First-principles data

compound, space group, theory, remark, formation energy per atom [eV atom⁻¹]
tetragonal AlBN2, P-4m2, PET-MAD-S 1.6 (machine-learned potential), -, -1.15
V3Co2Ir, C2/m, PBEsol, -, -0.28
Sn2Si3C4Ge, R3m, PET-OMAD-S (machine-learned potential), -, 0.44
cubic Fe4MgY, F-43m, PET-OMat-S (machine-learned potential), -, -0.02
rhombohedral Cl6PdRa, R-3m, r2SCAN, -, -1.42
rhombohedral Ba2CuMg, R3m, PBEsol, -, 0.03
tetragonal GeRhZr4, I422, HSE06, -, -0.71
tetragonal Br2Cs2I4S, I4/mmm, PET-MAD-S 1.6 (machine-learned potential), -, -0.96
tetragonal O4SiTi, I-4, MS-B86bl, -, -2.84
BaAgGe3, I4mm, PBEsol, -, -0.40
CCuNb2 MAX phase, -, r2SCAN, -, -0.27
LiLaTe2, R-3m, r2SCAN, -, -1.62
hexagonal S4TaW, P-6m2, MACE-MPA-0 (machine-learned potential), doubtful: it includes the strain energy of another functional's geometry, -0.90
cubic AgCu4Rh, F-43m, MS-B86bl, -, 0.12
RbSbTe2, R3m, PBEsol, -, -0.50
orthorhombic BiCdPSi, I212121, WC, doubtful: it includes the strain energy of another functional's geometry, 0.10